Computed values

Formula & System & Functional & ZPE correction [kJ/mol] & co-ordination number of the tungsten centre \\
\hline
[WO$_{2}$(C$_{6}$H$_{4}$O$_{2}$)$_{2}$]2− in water & distorted octahedral, singlet, ligand bound by 4 phenolic O; ligand, in any protonation state: catecholate & B3LYP-D4/C-PCM with no outer waters & 472.4 & 6 \\